Computed values

| Formula | Case | Theory | Remark | Core-level Hf 4f7/2 binding-energy shift (relative to the substrate's own line) [eV] |
|---|---|---|---|---|
| pristine (001) facet of m-HfO₂ | Hf atom (bonded to 4 Cl, and to 2 O of the surface) of intact adsorbed HfCl4, coverage 0.95 per nm² | HSE06 ΔSCF on r2SCAN+rVV10 geometries | its lab check passed, but had no case like this; the surface is metastable, as it has a lower form; partly dissociated, with a bond stretched by over 18%; a bond of the surface opens; less sure for a transition metal in a compound | 0.31 |